Formula, Symmetry, System, Method, Remark, Result
an isolated pair of neutral Ni and Sn atoms, -, "lowest electronic state found, spin-unrestricted", scalar-relativistic PBE0, unlike r2SCAN's, net number of unpaired spins at a separation of 0.35 Å 0.00; net number of unpaired spins at a separation of 2.2 Å 2
gas-phase ligand-exchange reaction CuCl + SiH(CH3)3 → CuH + SiCl(CH3)3, -, -, transition-state theory with Eckart tunneling on CCSD(T)//ωB97X-D3(BJ), "not checked against measurements; overstated, as the saddle lies below the reactants; the pair may be trapped as a complex; its basis overbinds saddles with such heavy atoms, so the barrier is probably too low", log10(k∞/cm³ molecule⁻¹ s⁻¹) at 100 °C -11.5; log10(k∞/cm³ molecule⁻¹ s⁻¹) at 200 °C -11.8; log10(k∞/cm³ molecule⁻¹ s⁻¹) at 300 °C -12.1; log10(k∞/cm³ molecule⁻¹ s⁻¹) at 400 °C -12.2
"AlN(10-10), with one NH2 on each top Al and one H on each top N", -, "periodic surface cell, 0.93 nm² in area", r2SCAN+rVV10, -, "highest occupied energy level in the top half of the slab with respect to vacuum -5.29 eV; lowest empty level of the top half of the slab, measured from vacuum -1.14 eV"
CF3CO adsorbed on CO-precovered Rh(111) with 4.0 CO per nm², -, slab area 1.01 × 10⁻¹⁴ cm² per cell, rev-vdW-DF2, -, "shortest O-Rh distance (adsorbate O, surface Rh) 2.06 Å; shortest C-Rh distance (adsorbate C, surface Rh) 2.08 Å; intramolecular O–C bond length of the adsorbed species 1.30 Å; adsorbate C–C bond length 1.55 Å; d_max(C-F) within the adsorbate 1.37 Å"
F atom loss from gas-phase CoF(CO)⁻ to give Co(CO)⁻, -, -, ωB97M-V//ωB97X-D3(BJ), not checked against measurements; spin-contaminated, energy of dissociation at 0 K 6.34 eV
Ti-substituted wurtzite GaN (cation-site fraction 18.8%) with compensating cation vacancies (cation-site fraction 6.25%), -, "cell and ions relaxed to zero stress, one Ga36Ti9N48 SQS cell, single ferroelectric domain", r2SCAN, not checked against measurements, "piezoelectric tensor component e33 1.00 C/m2; piezoelectric tensor component e31 -0.28 C/m2; piezoelectric tensor component e15 -0.15 C/m2; effective thin-film piezoelectric coefficient e31,f -0.61 C/m2"
an isolated pair of neutral Cu and W atoms, -, "lowest electronic state found, spin-unrestricted", scalar-relativistic PBE0, unlike r2SCAN's, net number of unpaired spins at a separation of 0.5 Å 1
the aqueous cleavage of the Si-O bond of Si(C3H7)(OH)2-OSiH3 (a cluster model of a low-k film or a silane's monolayer) by water (helped by H3PO4), -, "3 further explicit waters, etchant at 1 mol/L, associative path", r2SCAN-D4/SMD//B3LYP-D4, this method missed its lab check; the change with temperature is unreliable, common logarithm of the transition-state theory (TST) rate per bond per second in 1 molar etchant at 80 °C -1.7; common logarithm of the transition-state theory (TST) rate per bond per second in 1 molar etchant at 160 °C -0.9
monoclinic HfO2, P2_1/c, "interstitial boron atom (B_i), charge -2, spin 1/2, about C1 symmetry, nucleus: B with 1 O at 1.48 Å and 5 Hf at 2.26 to 2.83 Å, part of the defect and with the most spin", r2SCAN on HSE06 geometries, this charge is never the stable one, ¹¹B nuclear quadrupole coupling eQV_zz/h -2.32 MHz; net spin within the atom's Voronoi cell 0.441 electrons
decomposition of surface-bound CH3C(CH2)O to surface-bound CH3C(CH)O and hydrogen adatom on Ru(0001), -, -, optB88-vdW//rev-vdW-DF2, the same calculation in rev-vdW-DF2 missed its lab check, "ETS − EIS, with the adsorbed reactant as initial state 0.34 eV"
ionizing electron collision that splits a free CrF molecule to give F + Cr⁺ + 2e, -, -, ωB97M-V//ωB97X-D3(BJ), not checked against measurements, thermochemical threshold at 0 K 11.74 eV
Cu, Fm-3m, "jump of one solute Pd atom into a neighboring Cu vacancy, 2.53 Å jump with fractional vector 0, 0.5, 0.5", LAK + a wind-force scattering model, the same calculation in r2SCAN missed its lab check, "electron-wind parameter K = ρZ_wind for I ∥ jump vector, counted negative when the wind drives the atom along the electron flow -108 μΩ·cm"
decomposition of surface-bound CHCC(C)CHCHC to surface-bound CCHCHC(C)CC and hydrogen adatom on Ir(211), -, -, RPBE//rev-vdW-DF2, -, "ETS − EIS, with the adsorbed reactant as initial state 0.99 eV"
Si(001)-(2×1) with all other surface sites capped by Cl, -, "reaction GaCl3(g) → GaCl2* + Cl* (dissociative adsorption) at the two atoms of one dimer (bare Si and bare Si), slab model with a 2.36 nm² lateral cell", HSE06-D3(BJ)//r2SCAN+rVV10, not checked against measurements, adsorption energy before reaction (negative if bound) -1.22 eV; reaction energy from separated reactants to product -2.57 eV
gas-phase dissociation Sn(acac) → Sn + acac, -, acac: acetylacetonato, ωB97M-V//ωB97X-D3(BJ), not checked against measurements; an atom's spin-orbit lowering may be too small, energy required to break the bond at T = 0 K 3.54 eV
native-oxide model for ruthenium consisting of a disordered RuO2 layer on Ru(0001) with 3.8 OH per square nanometre, -, "reaction HfCl4 → HfCl3* + Cl*, 1.57 nm² of surface per supercell", RPBE//r2SCAN+rVV10, "r2SCAN+rVV10 missed its lab check on barriers; from a constrained structure, not a true saddle; its electronic state is in doubt; one patch of a glass that a learned potential made", saddle-point energy relative to the isolated reactants 0.27 eV
gaseous BMe(PH3), -, name: methyl(phosphine)boron, ωB97M-V//ωB97X-D3(BJ), a ground state's spin is unsure; a structure keeps a stray imaginary mode, "ΔE_relax (cation, neutral geometry → rearranged cation geometry) -0.95 eV"
Mo(CO)5 on the Mo/Si-terminated (110) surface of tetragonal MoSi2, -, -, RPBE//rev-vdW-DF2, "the same calculation in rev-vdW-DF2 missed its lab check; a pose with a barely broken bond is lower; some starts fell apart, so it may be short-lived", "ΔEf [Mo(s), CH4(g), H2O(g), H2(g) reference] 9.16 eV"
"P–Hf pair (neutral atoms, isolated)", -, "lowest electronic state found, relative to the separated-atom limit", scalar-relativistic ωB97M-V, "not checked against measurements; lacks spin-orbit coupling, which matters here", interaction potential at an internuclear distance of 1.5 Å 11.48 eV; interaction potential at an internuclear distance of 1.6 Å 5.990 eV; interaction potential at an internuclear distance of 1.8 Å -0.495 eV; interaction potential at an internuclear distance of 2 Å -3.082 eV
O-vacancy defect near the SiO2–4H-SiC(1-100) interface, -, "2.6 Å deep in the a-SiO2 layer measured from interface 2, bonded to 2 Si", HSE06, one site in one model; a metastable level; this method missed its lab check, "optical charge-transition level from charge +2 to +1, relative to the 4H-SiC VBM 2.70 eV; Franck-Condon shift in the final state of the +2 → +1 charge transition 2.20 eV; offset ΔQ of the potential energy minima in the configuration coordinate diagram, +2/+1 5.3 amu^½ Å"
clean NiAl(110) surface after uptake of 26.0 O atoms/nm², -, "reaction 1/2 O2(g) → O(surface), periodic surface cell, 0.92 nm² in area", rev-vdW-DF2//r2SCAN+rVV10, "r2SCAN+rVV10 missed its lab check; a rebuilt layer, which a real surface needn't reach", mean ΔE_rxn from zero up to this coverage -3.94 eV; interval-averaged reaction energy (coverage from 17.3/nm² to the current coverage) -3.70 eV
β-Si3N4(0001) with 6.0 NH2 and 6.0 NH per nm², -, "reaction N-H* + SiH3(NSi2H6) → N-SiH2(NSi2H6)* + H2 (first ligand exchange), 1.50 nm² cell", HSE06-D3(BJ)//r2SCAN+rVV10, r2SCAN+rVV10 missed its lab check on barriers, "Ea from the adsorbed state 1.12 eV; energy of the transition state above the separated reactants 0.51 eV; Ea,rev (from adsorbed products) 1.36 eV"
"Zn–Sr pair (neutral atoms, isolated)", -, "lowest electronic state found, relative to the separated-atom limit", scalar-relativistic r2SCAN, not checked against measurements, interaction potential at an internuclear distance of 0.25 Å 11531.1 eV; interaction potential at an internuclear distance of 0.3 Å 7444.6 eV; interaction potential at an internuclear distance of 0.35 Å 4972.2 eV; interaction potential at an internuclear distance of 0.4 Å 3474.4 eV; interaction potential at an internuclear distance of 0.45 Å 2480.9 eV; interaction potential at an internuclear distance of 0.5 Å 1812.2 eV
amorphous In-Ga oxide (In:Ga = 1:1), -, "O atom (bonded to 1 In and 2 Ga; 3.25 Å from the defect) at interstitial H (charge +1; as a hydroxyl; nearest metals Ga at 2.5 Å, Ga at 2.7 Å, In at 2.7 Å, In at 2.7 Å and Ga at 2.8 Å)", r2SCAN, such values missed their lab check; a learned potential made the glass, ¹⁷O quadrupole coupling C_Q (eQV_zz/h) 6.02 MHz; electric field gradient asymmetry parameter 0.52
cubic Al3Sc, Pm-3m, "(001) APB, one half-crystal displaced by 1/2[110] relative to the other", r2SCAN, rough, expansion normal to the fault plane 0.35 Å
cubic AlIr, Pm-3m, "Cr_Ir at the (110) APB, R = 1/2[1-11], after in-plane sliding away from the ideal structure", r2SCAN, -, QTAIM charge of Cr in the site adjacent to the fault plane 0.38 e; nearest-neighbor distance of Cr on the site nearest the fault plane 2.645 Å; QTAIM charge of Cr at a site remote from the fault 0.32 e; shortest bond length of Cr in the bulk-like region away from the fault 2.626 Å; V_rel (far from the fault) 1.1 Å3
non-crystalline InGaZnO4, -, "O atom (bonded to 2 In and 2 Zn; 2.61 Å from the defect) at an O vacancy holding two H (charge +2; as one H on metal and a hydroxyl; the missing O was bonded to 1 In and 2 Ga; nearest metals Ga at 1.9 Å, Ga at 2.1 Å, In at 2.3 Å, Zn at 2.9 Å and Zn at 3.1 Å)", r2SCAN, "not checked against measurements; a learned potential made the glass; includes a lasting rearrangement of the glass; without the cell's charged background, about 0.2 eV higher per unit of positive charge; with the core hole its sign may differ", initial-state chemical shift of the O 1s binding energy from its mean in the defect-free film 0.04 eV; defect-induced initial-state shift in the O 1s binding energy of the same atom -0.06 eV
MnP-type NiSi, Pnma, "carbon diffusing interstitially, path: the lowest for long-range travel along one line", r2SCAN, a rival form or path lies close; not checked against measurements, "activation volume for migration (positive when the barrier increases with pressure) 1.9 Å3; biaxial strain sensitivity of the activation energy for migration, (001) plane, tension positive -88 meV/%; slope of the hopping barrier versus tensile strain for uniaxial loading along [100] -105 meV/%"
gas-phase dissociation GaMe(OSiH3)⁻ → GaMe + SiH3O⁻, -, -, ωB97M-V//ωB97X-D3(BJ), not checked against measurements, energy of dissociation at 0 K 1.63 eV
clean RuAl(110), -, "O atom (bonded to C) of intact adsorbed CO, coverage = 1.00/nm2", r2SCAN on r2SCAN+rVV10 geometries, -, "initial-state Bader charge of O (no core hole) -1.16 e; Bader charge on core-ionised O, counting the hole's positive charge -0.73 e; increase in the adsorbate's Bader electron population with the core hole (an overestimate of the charge transfer) 0.90"
tetragonal Al4Ca, I4/mmm, calcium self-interstitial (Ca_i), PBEsol, not checked against measurements, "effective energy of formation of the defect at 300 °C, stoichiometric crystal 3.64 eV"
t-phase Hf0.5Zr0.5O2 (P42/nmc) with 6.25% Ga (cation-site basis) and 1.56% compensating O vacancies (O-site basis), -, "Hf15Zr15Ga2O63 SQS supercell, one configuration, matched to the polar phase's (111) plane at -3% biaxial strain, own lowest-energy orientation", PBEsol, "the same calculation in r2SCAN+rVV10 missed its lab check; the tetragonal cell is distorted, and is tetragonal only on average", "average clamped static dielectric constant 25.7; clamped out-of-plane static dielectric constant, with the fourfold axis tilted about 55° from the normal 25.8; smallest principal value of εr^S (static) 17.6; second-largest principal static permittivity at constant strain 29.2; largest principal static relative permittivity ε^S 30.3"